DFT results

Ru2CoPt4Ti [P4/mmm] by PET-OMat-S (machine-learned potential) (remark: not the ground state; without LO-TO splitting) -> top optical phonon 256 cm⁻¹
Au2 Lu1 [No. 191], ε_[0001] = +1.2%, uniaxial by DFT (PBEsol) (remark: without LO-TO splitting) -> top optical phonon 158 cm⁻¹
Ca1 Pb1 Te2 [No. 123] by DFT (PBEsol) (remark: without LO-TO splitting) -> top optical phonon 155 cm⁻¹
Br2 I4 Rb2 W1 [No. 139] by DFT (PBEsol) (remark: without LO-TO splitting) -> top optical phonon 215 cm⁻¹